fcc Ir(100) with 7.6 nm⁻² of C, randomly deposited and then annealed, sample-averaged (N = 2), 118 Å² surface area per cell by r2SCAN => mean length of the Ir–C bonds joining the added atoms to the substrate 2.04 angstrom